| compound | symmetry | system | theory | remark | result | experiment |
|---|---|---|---|---|---|---|
| In2Si2O7 | C2/m | -1% biaxial strain in the (001) plane | mBJ | doubtful | hole mass (harmonic mean over directions) 2.774 m_e | - |
| Hf2Zr3O10 | R-3m | +3% biaxial strain in the (11-20) plane | GGA-PBE | - | hole mass (harmonic mean over directions) 0.723 m_e; energy relative to the unstrained cell 22.45 meV/atom; mean in-plane stress, positive in tension 10.75 GPa | - |
| KTaO3 | Pm-3m | +2.4% biaxial strain in the (111) plane | r²SCAN | doubtful | hole mass (harmonic mean over directions) 1.527 m_e | - |
| Se5 Sn3 Te1 | P31m | - | GGA-PBEsol | doubtful: the gap is so narrow that the bands may be inverted | hole mass (harmonic mean over directions) 0.669 m_e | - |
| Ge6SSe2Te3 | C2/m | - | vdW-DF-cx | doubtful | hole mass (harmonic mean over directions) 0.040 m_e | - |
| SnWO5 | Cm | at 2.5 GPa | r²SCAN | - | hole mass (harmonic mean over directions) 5.080 m_e | - |
| tellurium-I | - | -2% biaxial strain in the (0001) plane | r²SCAN | - | hole mass (harmonic mean over directions) 0.163 m_e; energy relative to the unstrained cell 1.602 meV/atom; mean in-plane stress, positive in tension -0.371 GPa | unstrained Te (P3121): hole mass 0.19 m_e |
| zinc metasilicate (ZnSiO3) | Imm2 | started as Imm2 | PBEsol+U | - | hole mass (harmonic mean over directions) 1.011 m_e | - |
| perovskite KZnF3 | Pm-3m | -1% uniaxial strain along [001] | PBE+D3 | doubtful | hole mass (harmonic mean over directions) 1.112 m_e | - |
| Al1 Ga1 P1 Sb1 | I2_12_12_1 | +1.8% shear strain between [100] and [001] | GGA-PBE | - | hole mass (harmonic mean over directions) 0.145 m_e; energy relative to the unstrained cell 1.153 meV/atom; shear stress 0.811 GPa | - |
| trigonal trimagnesium diarsenide | - | -2% biaxial strain in the (10-10) plane | revTPSS | - | hole mass (harmonic mean over directions) 0.197 m_e; energy relative to the unstrained cell 4.912 meV/atom; mean in-plane stress, positive in tension -1.877 GPa | - |
| S2 Se1 Zn3 | I-4m2 | - | GLLB-SC | - | hole mass (harmonic mean over directions) 0.383 m_e | - |
| ZrSiC2 | R3m | on the lattice of TiSiC2 | r²SCAN | - | hole mass (harmonic mean over directions) 0.692 m_e | - |
| Ga2 In3 P6 Sc1 | Cm | - | GGA-PBEsol | - | hole mass (harmonic mean over directions) 0.262 m_e | - |
| As1 O4 P1 | Pnma | - | PBE+rVV10L | - | hole mass (harmonic mean over directions) 3.099 m_e | - |
| Ag1 Ba2 Sb1 | Fm-3m | +0.5% biaxial strain in the (110) plane | GGA-PBE | doubtful: the gap is so narrow that the bands may be inverted | hole mass (harmonic mean over directions) 0.215 m_e | - |
| Ca1 Hf1 O8 Ta2 | P2 | -1.6% uniaxial strain along [001] | optB88-vdW | doubtful | hole mass (harmonic mean over directions) 2.946 m_e | - |
| As1 I1 Lu1 Rb1 | R3m | at 4 GPa | revPBE | - | hole mass (harmonic mean over directions) 0.783 m_e | - |
| As1 B3 P2 | I-4m2 | +1% uniaxial strain along [100], other dimensions held | GGA-PBEsol | - | hole mass (harmonic mean over directions) 0.263 m_e; energy relative to the unstrained cell 1.352 meV/atom; uniaxial stress, positive in tension 3.640 GPa | - |
| sodium metagermanate (Na2GeO3) | Cmc2_1 | at 5 GPa | GGA-PBEsol | - | hole mass (harmonic mean over directions) 3.047 m_e | - |
| HgZnPI | Pmm2 | +2% biaxial strain in the (001) plane, other dimensions held | GGA-PBEsol | - | hole mass (harmonic mean over directions) 0.392 m_e; energy relative to the unstrained cell 6.880 meV/atom; mean in-plane stress, positive in tension 1.948 GPa | - |
| γ-tellurium(IV) oxide | - | - | GGA-PBE | - | hole mass (harmonic mean over directions) 3.506 m_e | - |
| Ge2 O8 Sc1 Ta1 | I-4 | - | GGA-PBE | doubtful | hole mass (harmonic mean over directions) 1.504 m_e | - |
| BST 50/50 (BaSrTi2O6) | P4mm | -1.5% biaxial strain in the (001) plane | optB88-vdW | doubtful | hole mass (harmonic mean over directions) 1.263 m_e | - |
| cubic AlLaO3 | Pm-3m | +3% uniaxial strain along [110], other dimensions held | r2SCAN+D3(BJ)-ATM+SOC | - | hole mass (harmonic mean over directions) 0.948 m_e; energy relative to the unstrained cell 12.08 meV/atom; uniaxial stress, positive in tension 11.56 GPa | - |
| cubic Sc2O3 | Ia-3 | +1.12% shear strain between [001] and [110] | GGA-PBE | doubtful | hole mass (harmonic mean over directions) 1.679 m_e | - |
| dipotassium tritelluride (K2Te3) | Pnma | +3.6% shear strain between [010] and [001] | BLYP | - | hole mass (harmonic mean over directions) 1.198 m_e | - |
| O6 Pb1 Sr1 Ti2 | P4/mmm | -3% biaxial strain in the (001) plane | r²SCAN | doubtful | hole mass (harmonic mean over directions) 0.717 m_e | - |
| Al1 As6 Ga5 | P3m1 | -0.8% uniaxial strain along [1-100] | GGA-PBE | - | hole mass (harmonic mean over directions) 0.060 m_e; energy relative to the unstrained cell 0.500 meV/atom; uniaxial stress, positive in tension -0.835 GPa | - |
| Al1 B3 N4 | P-4m2 | -1.5% biaxial strain in the (110) plane | GFN1-xTB (tight binding) | - | hole mass (harmonic mean over directions) 1.409 m_e; energy relative to the unstrained cell 5.742 meV/atom; mean in-plane stress, positive in tension -8.727 GPa | - |
| SrPbCd4O6 | Cmmm | - | r2SCAN+rVV10 | - | hole mass (harmonic mean over directions) 0.784 m_e | - |
| scandium orthoaluminate (ScAlO3) | C2/c | at 4 GPa | GGA-PBE | - | hole mass (harmonic mean over directions) 0.936 m_e | - |